Computed values

Q: What does HSE06 give for substitutional C on the Si site (C_Si) in low quartz (SiO2) (energetically preferred configuration in each charge state) (remark: the supercell may bias an open shell's anisotropy; not checked against measurements)?
A: The (+1/0) charge transition level above the VBM at -1.5% hydrostatic volume change is 0.903 eV, the (+1/0) charge transition level above the VBM at +1.5% hydrostatic volume change is 1.020 eV, the (+1/0) charge transition level above the VBM at -2% biaxial strain in the (001) plane is 0.850 eV, the (+1/0) charge transition level above the VBM at +2% biaxial strain in the (001) plane is 1.075 eV, the defect level E(+1/0) − E_v in the most stable orientation, uniaxially stressed along [100] to -1% strain is 0.968 eV and the defect level E(+1/0) − E_v in the most stable orientation, uniaxially stressed along [100] to +1% strain is 0.982 eV.

Task: estimate the HSE06 result for substitutional Mo on the In site (Mo_In) in bixbyite In2O3 (energetically preferred configuration in each charge state) (remark: the supercell may bias an open shell's anisotropy; not checked against measurements).
Answer: (+2/+1) charge transition level above the VBM at -1.5% hydrostatic volume change 2.265 eV, (+2/+1) charge transition level above the VBM at +1.5% hydrostatic volume change 2.326 eV, charge transition level ε(+2/+1) relative to the VBM at -2% biaxial strain in the (001) plane, most favorable defect orientation 2.245 eV, charge transition level ε(+2/+1) relative to the VBM at +2% biaxial strain in the (001) plane, most favorable defect orientation 2.362 eV, defect level E(+2/+1) − E_v in the most stable orientation, uniaxially stressed along [110] to -1% strain 2.284 eV and defect level E(+2/+1) − E_v in the most stable orientation, uniaxially stressed along [110] to +1% strain 2.314 eV

Task: estimate the HSE06 result for substitutional B on the Al site complexed with substitutional Mg on the Al site (B_Al–Mg_Al) in wurtzite AlN (energetically preferred configuration in each charge state) (remark: not checked against measurements).
Answer: (+1/0) charge transition level above the VBM at -1.5% hydrostatic volume change 0.214 eV, (+1/0) charge transition level above the VBM at +1.5% hydrostatic volume change 0.255 eV, (+1/0) charge transition level above the VBM at -2% biaxial strain in the (001) plane 0.280 eV, (+1/0) charge transition level above the VBM at +2% biaxial strain in the (001) plane 0.166 eV, defect level E(+1/0) − E_v in the most stable orientation, uniaxially stressed along [100] to -1% strain 0.246 eV and defect level E(+1/0) − E_v in the most stable orientation, uniaxially stressed along [100] to +1% strain 0.220 eV

Q: What does HSE06 give for Ni at an interstitial site (Ni_i) in wurtzite GaN in P63mc (energetically preferred configuration in each charge state) (remark: not checked against measurements)?
A: The (+2/+1) charge transition level above the VBM at -1.5% hydrostatic volume change is 1.287 eV, the (+2/+1) charge transition level above the VBM at +1.5% hydrostatic volume change is 1.239 eV, the (+2/+1) charge transition level above the VBM at -2% biaxial strain in the (001) plane is 1.149 eV, the (+2/+1) charge transition level above the VBM at +2% biaxial strain in the (001) plane is 1.226 eV, the defect level E(+2/+1) − E_v in the most stable orientation, uniaxially stressed along [100] to -1% strain is 1.189 eV and the defect level E(+2/+1) − E_v in the most stable orientation, uniaxially stressed along [100] to +1% strain is 1.217 eV.

Task: estimate the HSE06 result for an O vacancy (V_O) in rock-salt MgO (energetically preferred configuration in each charge state) (remark: the supercell may bias an open shell's anisotropy; not checked against measurements).
Answer: (+2/+1) charge transition level above the VBM at -1.5% hydrostatic volume change 2.517 eV, (+2/+1) charge transition level above the VBM at +1.5% hydrostatic volume change 2.628 eV, (+2/+1) charge transition level above the VBM at -2% biaxial strain in the (001) plane 2.420 eV, (+2/+1) charge transition level above the VBM at +2% biaxial strain in the (001) plane 2.647 eV, defect level E(+2/+1) − E_v, uniaxially stressed along [110] to -1% strain 2.518 eV and defect level E(+2/+1) − E_v, uniaxially stressed along [110] to +1% strain 2.553 eV

Q: What does HSE06 give for Os on Si's site in beta-Si3N4 in P63/m (in its lowest form at each charge) (remark: the supercell may bias an open shell's anisotropy; not checked against measurements)?
A: The (+1/0) charge transition level above the VBM at -1.5% hydrostatic volume change is 1.518 eV, the (+1/0) charge transition level above the VBM at +1.5% hydrostatic volume change is 1.515 eV, the (+1/0) charge transition level above the VBM at -2% biaxial strain in the (001) plane is 1.512 eV, the (+1/0) charge transition level above the VBM at +2% biaxial strain in the (001) plane is 1.583 eV, the defect level E(+1/0) − E_v in the most stable orientation, uniaxially stressed along [100] to -1% strain is 1.519 eV and the defect level E(+1/0) − E_v in the most stable orientation, uniaxially stressed along [100] to +1% strain is 1.491 eV.

Task: estimate the HSE06 result for P on Al's site in α-Al2O3 in R-3c (in its lowest form at each charge) (remark: not checked against measurements).
Answer: (+2/0) charge transition level above the VBM at -1.5% hydrostatic volume change 4.904 eV, (+2/0) charge transition level above the VBM at +1.5% hydrostatic volume change 4.681 eV, (+2/0) charge transition level above the VBM at -2% biaxial strain in the (001) plane 4.861 eV, (+2/0) charge transition level above the VBM at +2% biaxial strain in the (001) plane 4.493 eV, defect level E(+2/0) − E_v, uniaxially stressed along [100] to -1% strain 4.803 eV and defect level E(+2/0) − E_v, uniaxially stressed along [100] to +1% strain 4.739 eV

Q: What does HSE06 give for substitutional Al on the Si site (Al_Si) in 4H-SiC (energetically preferred configuration in each charge state) (remark: not checked against measurements)?
A: The (0/-1) charge transition level above the VBM at -1.5% hydrostatic volume change is 0.234 eV, the (0/-1) charge transition level above the VBM at +1.5% hydrostatic volume change is 0.228 eV, the (0/-1) charge transition level above the VBM at -2% biaxial strain in the (001) plane is 0.242 eV, the defect level E(0/-1) − E_v in the most stable orientation, uniaxially stressed along [100] to -1% strain is 0.233 eV and the defect level E(0/-1) − E_v in the most stable orientation, uniaxially stressed along [100] to +1% strain is 0.227 eV.

Task: estimate the HSE06 result for Cu on Si's site in zinc-blende SiGe in F-43m (an ordered alloy, in its lowest form at each charge) (remark: the spin is unsure; not checked against measurements).
Answer: (-1/-2) charge transition level above the VBM at -1.5% hydrostatic volume change 0.727 eV, (-1/-2) charge transition level above the VBM at +1.5% hydrostatic volume change 0.701 eV, charge transition level ε(-1/-2) relative to the VBM at -2% biaxial strain in the (001) plane, most favorable defect orientation 0.713 eV, charge transition level ε(-1/-2) relative to the VBM at +2% biaxial strain in the (001) plane, most favorable defect orientation 0.638 eV and defect level E(-1/-2) − E_v in the most stable orientation, uniaxially stressed along [110] to +1% strain 0.697 eV

Task: estimate the HSE06 result for substitutional N on the O site complexed with an O vacancy (N_O–V_O) in monoclinic Ga2O3 (energetically preferred configuration in each charge state) (remark: the supercell may bias an open shell's anisotropy; its two charges lie on unlike sites or axes; not checked against measurements).
Answer: (+2/+1) charge transition level above the VBM at -1.5% hydrostatic volume change 1.444 eV, (+2/+1) charge transition level above the VBM at +1.5% hydrostatic volume change 1.434 eV, (+2/+1) charge transition level above the VBM at -2% biaxial strain in the (001) plane 1.394 eV, (+2/+1) charge transition level above the VBM at +2% biaxial strain in the (001) plane 1.413 eV, defect level E(+2/+1) − E_v, uniaxially stressed along [100] to -1% strain 1.434 eV and defect level E(+2/+1) − E_v, uniaxially stressed along [100] to +1% strain 1.442 eV

Q: What does HSE06 give for substitutional Al on the Zr site complexed with substitutional C on the O site (Al_Zr–C_O) in ZrHfO4 in Pc (atomically ordered alloy, global-minimum geometry for each charge state q) (remark: the supercell may bias an open shell's anisotropy; not checked against measurements)?
A: The (+3/0) charge transition level above the VBM at -1.5% hydrostatic volume change is 3.397 eV, the (+3/0) charge transition level above the VBM at +1.5% hydrostatic volume change is 3.397 eV, the (+3/0) charge transition level above the VBM at -2% biaxial strain in the (001) plane is 3.318 eV, the (+3/0) charge transition level above the VBM at +2% biaxial strain in the (001) plane is 3.496 eV, the defect level E(+3/0) − E_v, uniaxially stressed along [100] to -1% strain is 3.359 eV and the defect level E(+3/0) − E_v, uniaxially stressed along [100] to +1% strain is 3.427 eV.

Q: What does HSE06 give for W on In's site next to a vacancy of In in InGaZnO4 in P2/m (with its cations ordered, in its lowest form at each charge) (remark: the supercell may bias an open shell's anisotropy; not checked against measurements)?
A: The (+1/0) charge transition level above the VBM at -1.5% hydrostatic volume change is 0.836 eV, the (+1/0) charge transition level above the VBM at +1.5% hydrostatic volume change is 0.907 eV, the (+1/0) charge transition level above the VBM at -2% biaxial strain in the (001) plane is 0.948 eV, the (+1/0) charge transition level above the VBM at +2% biaxial strain in the (001) plane is 0.780 eV, the defect level E(+1/0) − E_v, uniaxially stressed along [100] to -1% strain is 0.888 eV and the defect level E(+1/0) − E_v, uniaxially stressed along [100] to +1% strain is 0.853 eV.

Q: What does HSE06 give for interstitial Cu in monoclinic HfO2 in P21/c (in its lowest form at each charge) (remark: the supercell may bias an open shell's anisotropy; not checked against measurements)?
A: The (+2/+1) charge transition level above the VBM at -1.5% hydrostatic volume change is 2.433 eV, the (+2/+1) charge transition level above the VBM at +1.5% hydrostatic volume change is 2.469 eV, the (+2/+1) charge transition level above the VBM at -2% biaxial strain in the (001) plane is 2.402 eV, the (+2/+1) charge transition level above the VBM at +2% biaxial strain in the (001) plane is 2.479 eV, the defect level E(+2/+1) − E_v, uniaxially stressed along [100] to -1% strain is 2.429 eV and the defect level E(+2/+1) − E_v, uniaxially stressed along [100] to +1% strain is 2.470 eV.

Q: What does HSE06 give for substitutional Fe on the Si site (Fe_Si) in Si2N2O in Cmc21 (energetically preferred configuration in each charge state) (remark: the supercell may bias an open shell's anisotropy; not checked against measurements)?
A: The (0/-1) charge transition level above the VBM at -1.5% hydrostatic volume change is 1.177 eV, the (0/-1) charge transition level above the VBM at +1.5% hydrostatic volume change is 1.002 eV, the (0/-1) charge transition level above the VBM at -2% biaxial strain in the (001) plane is 1.267 eV, the (0/-1) charge transition level above the VBM at +2% biaxial strain in the (001) plane is 0.976 eV, the defect level E(0/-1) − E_v, uniaxially stressed along [100] to -1% strain is 1.137 eV and the defect level E(0/-1) − E_v, uniaxially stressed along [100] to +1% strain is 1.042 eV.

Q: What does HSE06 give for a B substitutional complexed with a Si interstitial (B_Si–Si_i) in diamond cubic Si in Fd-3m (energetically preferred configuration in each charge state)?
A: The (+1/-1) charge transition level above the VBM at -1.5% hydrostatic volume change is 0.899 eV, the (+1/-1) charge transition level above the VBM at +1.5% hydrostatic volume change is 0.860 eV, the charge transition level ε(+1/-1) relative to the VBM at -2% biaxial strain in the (001) plane, most favorable defect orientation is 0.782 eV, the charge transition level ε(+1/-1) relative to the VBM at +2% biaxial strain in the (001) plane, most favorable defect orientation is 0.643 eV, the defect level E(+1/-1) − E_v in the most stable orientation, uniaxially stressed along [110] to -1% strain is 0.779 eV and the defect level E(+1/-1) − E_v in the most stable orientation, uniaxially stressed along [110] to +1% strain is 0.784 eV.

Q: What does HSE06 give for Cu on In's site in zinc-blende InP in F-43m (in its lowest form at each charge)?
A: The (0/-1) charge transition level above the VBM at -1.5% hydrostatic volume change is 0.200 eV, the (0/-1) charge transition level above the VBM at +1.5% hydrostatic volume change is 0.203 eV, the charge transition level ε(0/-1) relative to the VBM at -2% biaxial strain in the (001) plane, most favorable defect orientation is 0.198 eV, the charge transition level ε(0/-1) relative to the VBM at +2% biaxial strain in the (001) plane, most favorable defect orientation is 0.033 eV, the defect level E(0/-1) − E_v in the most stable orientation, uniaxially stressed along [110] to -1% strain is 0.140 eV and the defect level E(0/-1) − E_v in the most stable orientation, uniaxially stressed along [110] to +1% strain is 0.185 eV.

Task: estimate the HSE06 result for an O substitutional (O_Ge) in diamond-cubic Ge in Fd-3m (energetically preferred configuration in each charge state).
Answer: (-1/-2) charge transition level above the VBM at -1.5% hydrostatic volume change 0.609 eV, (-1/-2) charge transition level above the VBM at +1.5% hydrostatic volume change 0.569 eV, charge transition level ε(-1/-2) relative to the VBM at -2% biaxial strain in the (001) plane, most favorable defect orientation 0.605 eV, charge transition level ε(-1/-2) relative to the VBM at +2% biaxial strain in the (001) plane, most favorable defect orientation 0.395 eV, defect level E(-1/-2) − E_v in the most stable orientation, uniaxially stressed along [110] to -1% strain 0.508 eV and defect level E(-1/-2) − E_v in the most stable orientation, uniaxially stressed along [110] to +1% strain 0.546 eV

Q: What does HSE06 give for an Al substitutional (Al_C) in diamond (C) (energetically preferred configuration in each charge state)?
A: The (0/-1) charge transition level above the VBM at -1.5% hydrostatic volume change is 0.908 eV, the (0/-1) charge transition level above the VBM at +1.5% hydrostatic volume change is 0.900 eV, the charge transition level ε(0/-1) relative to the VBM at -2% biaxial strain in the (001) plane, most favorable defect orientation is 0.834 eV, the charge transition level ε(0/-1) relative to the VBM at +2% biaxial strain in the (001) plane, most favorable defect orientation is 0.689 eV, the defect level E(0/-1) − E_v in the most stable orientation, uniaxially stressed along [110] to -1% strain is 0.898 eV and the defect level E(0/-1) − E_v in the most stable orientation, uniaxially stressed along [110] to +1% strain is 0.868 eV.

Q: What does HSE06 give for a vacancy of O in ZrSiO4 in I41/amd (in its lowest form at each charge) (remark: not checked against measurements)?
A: The (+2/0) charge transition level above the VBM at -1.5% hydrostatic volume change is 3.312 eV, the (+2/0) charge transition level above the VBM at +1.5% hydrostatic volume change is 3.429 eV, the (+2/0) charge transition level above the VBM at -2% biaxial strain in the (001) plane is 3.281 eV, the (+2/0) charge transition level above the VBM at +2% biaxial strain in the (001) plane is 3.435 eV, the defect level E(+2/0) − E_v in the most stable orientation, uniaxially stressed along [100] to -1% strain is 3.390 eV and the defect level E(+2/0) − E_v in the most stable orientation, uniaxially stressed along [100] to +1% strain is 3.434 eV.

Task: estimate the HSE06 result for substitutional Si on the Zr site complexed with an O interstitial (Si_Zr–O_i) in baddeleyite (ZrO2) (energetically preferred configuration in each charge state) (remark: not checked against measurements).
Answer: (0/-2) charge transition level above the VBM at -1.5% hydrostatic volume change 2.405 eV, (0/-2) charge transition level above the VBM at +1.5% hydrostatic volume change 2.452 eV, (0/-2) charge transition level above the VBM at +2% biaxial strain in the (001) plane 2.406 eV, defect level E(0/-2) − E_v, uniaxially stressed along [100] to -1% strain 2.427 eV and defect level E(0/-2) − E_v, uniaxially stressed along [100] to +1% strain 2.422 eV